Calculated properties

| Formula | Symmetry | Method | Remark | Result |
|---|---|---|---|---|
| K3ScH4F2 | #2 | r²SCAN+rVV10 | doubtful | mh* (harmonic average over directions) 1.877 m_e |
| Be4SiC3N8 | C2 | HSE | - | mh* (harmonic average over directions) 0.654 m_e; energy of mixing ΔE_mix (reference states: BeCN2 and BeSiN2, both in space group I-42d) 76.11 meV atom⁻¹ |
| Sn5SiN8 | #166 | SOGGA | - | mh* (harmonic average over directions) 0.769 m_e; highest Gamma-point phonon wavenumber of the calculated cell 766.3 cm⁻¹; energy of mixing ΔE_mix (reference states: Si3N4 and Sn3N4, both in space group Fd-3m) 80.20 meV atom⁻¹ |
| Cu2SnCl6 | #146 | r²SCAN+rVV10 | doubtful | mh* (harmonic average over directions) 3.632 m_e |
| BaPb4TeS4 | #44 | GGA-PBEsol | - | mh* (harmonic average over directions) 0.136 m_e |
| Hf11TiN16 | #6 | GGA-PBEsol | - | mh* (harmonic average over directions) 0.719 m_e; highest Gamma-point phonon wavenumber of the calculated cell 796.7 cm⁻¹ |
| ZrSi3S8 | P-3m1 | r²SCAN+D3(BJ) | doubtful | mh* (harmonic average over directions) 0.415 m_e |
| CrAsTe | #198 | GGA-PBEsol | - | mh* (harmonic average over directions) 0.371 m_e; Hill shear modulus 53.06 GPa; E_Hill 132.6 GPa; C11 175.4 GPa; C12 44.47 GPa; C44 46.08 GPa |